First-principles data

We ran r²SCAN0 on Nb replacing vanadium in BaMgAg2V2O8 (#147) (1 in 6) and found that its calculated largest gap near E_F is 5.418 eV and its calculated energy separation between the highest filled and lowest empty states is 5.418 eV.